gas-phase reaction Ru(C2H5)Cp(CO)2 + Si(OH)(OSiH3)3 → RuCp(OH)(CO)2 + Si(OSiH3)3(CH2CH3), second reactant: a molecular model of a lone silanol; surface modeled: silica by ωB97X-D3(BJ) -> activation entropy at 298 K and 1 bar (from separated reactants, singlet path) -246.1 J/(mol K), zero-point contribution to the activation enthalpy (from separated reactants, singlet path) 2.9 kJ/mol
gas-phase HCl activation by Ru(C6H6) through oxidative addition to yield RuH(C6H6)Cl by ωB97X-D3(BJ) (ωB97X-V for some structures) (remark: spin-contaminated) -> activation entropy at 298 K and 1 bar (from separated reactants, singlet path) -108.4 J/(mol K), zero-point contribution to the activation enthalpy (from separated reactants, singlet path) 1.6 kJ/mol
gas-phase abstraction Ru(EtCp)2 + CH3 → Ru(cyclo[C(CHCH3)CHCHCHCH])(EtCp) + CH4 by ωB97X-D3(BJ) -> activation entropy at 298 K and 1 bar (from separated reactants, doublet path) -138.3 J/(mol K), zero-point contribution to the activation enthalpy (from separated reactants, doublet path) -2.7 kJ/mol
the gas-phase silylation Ni(CH2CHCH2)2 + Si2H6 → Ni(CH2CHCH2)(SiH3) + SiH3CH2CHCH2 by ωB97X-D3(BJ) -> activation entropy at 298 K and 1 bar (from separated reactants, singlet path) -176.3 J/(mol K), zero-point contribution to the activation enthalpy (from separated reactants, singlet path) 12.8 kJ/mol
the gas-phase reaction Ru(EtCp)2 + C6H5OH → Ru(OC6H5)(EtCp) + EtCpH, second reactant: a molecular model of a phenolic hydroxyl; surface modeled: an oxidised carbon mask, or a resist; EtCpH: 1-ethylcyclopentadiene by ωB97X-D3(BJ) -> activation entropy at 298 K and 1 bar (from separated reactants, singlet path) -174.0 J/(mol K), zero-point contribution to the activation enthalpy (from separated reactants, singlet path) -13.7 kJ/mol
the gas-phase ligand exchange CuI + SiH2Cl2 → CuCl + SiH2ClI by ωB97X-D3(BJ) -> activation entropy at 298 K and 1 bar (from separated reactants, singlet path) -147.0 J/(mol K), zero-point contribution to the activation enthalpy (from separated reactants, singlet path) 1.3 kJ/mol
gas-phase ligand exchange between WCl5 and SiH2Cl2 to form WHCl4 and SiHCl3 by ωB97X-D3(BJ) -> activation entropy at 298 K and 1 bar (from separated reactants, doublet path) -176.9 J/(mol K), zero-point contribution to the activation enthalpy (from separated reactants, doublet path) 4.9 kJ/mol
gas-phase silylation Ti(N(CH3)2)3Cp + SiH4 → Ti(N(CH3)2)2(SiH3)Cp + HN(CH3)2 by ωB97X-D3(BJ) -> activation entropy at 298 K and 1 bar (from separated reactants, singlet path) -150.9 J/(mol K), zero-point contribution to the activation enthalpy (from separated reactants, singlet path) 2.4 kJ/mol
gas-phase ligand exchange Pt(CH3)3Cp + BH3 → PtH(CH3)2Cp + BH2CH3 by ωB97X-D3(BJ) -> activation entropy at 298 K and 1 bar (from separated reactants, singlet path) -170.1 J/(mol K), zero-point contribution to the activation enthalpy (from separated reactants, singlet path) 11.6 kJ/mol
the gas-phase abstraction GeCl2 + SiH3 → GeCl + SiH3Cl by ωB97X-D3(BJ) -> activation entropy at 298 K and 1 bar (from separated reactants, doublet path) -147.9 J/(mol K), zero-point contribution to the activation enthalpy (from separated reactants, doublet path) 10.0 kJ/mol
gas-phase oxidative addition Ru(PhEt) + CH3OH → RuH(CH3O)(PhEt), PhEt: ethylbenzene by ωB97X-D3(BJ) (ωB97X-V for some structures) -> activation entropy at 298 K and 1 bar (from separated reactants, singlet path) -188.9 J/(mol K), zero-point contribution to the activation enthalpy (from separated reactants, singlet path) -5.6 kJ/mol
gas-phase ligand exchange between ZrCl4 and SiH(CH3)3 to form ZrHCl3 and SiCl(CH3)3 by ωB97X-D3(BJ) -> activation entropy at 298 K and 1 bar (from separated reactants, singlet path) -161.7 J/(mol K), zero-point contribution to the activation enthalpy (from separated reactants, singlet path) 3.5 kJ/mol
gas-phase reaction SiCl3(CH2CH2CH3) + SiF(OSiH3)3 → SiFCl2(CH2CH2CH3) + SiCl(OSiH3)3, second reactant: a molecular model of a fluoride; surface modeled: silica by ωB97X-D3(BJ) -> activation entropy at 298 K and 1 bar (from separated reactants, singlet path) -216.2 J/(mol K), zero-point contribution to the activation enthalpy (from separated reactants, singlet path) 4.2 kJ/mol
gas-phase ligand exchange between WF6 and Al(CH3)3 to form W(CH3)F5 and Al(CH3)2F by ωB97X-D3(BJ) -> activation entropy at 298 K and 1 bar (from separated reactants, singlet path) -172.2 J/(mol K), zero-point contribution to the activation enthalpy (from separated reactants, singlet path) 7.3 kJ/mol
gas-phase reaction between SiH3N(CH3)2 and atomic H yielding SiH2N(CH3)2 and H2 by abstraction by ωB97X-D3(BJ) -> activation entropy at 298 K and 1 bar (from separated reactants, doublet path) -88.3 J/(mol K), zero-point contribution to the activation enthalpy (from separated reactants, doublet path) -3.1 kJ/mol
gas-phase reaction between TiBr4 and atomic H yielding TiBr3 and HBr by abstraction by ωB97X-D3(BJ) -> activation entropy at 298 K and 1 bar (from separated reactants, doublet path) -68.2 J/(mol K), zero-point contribution to the activation enthalpy (from separated reactants, doublet path) 2.1 kJ/mol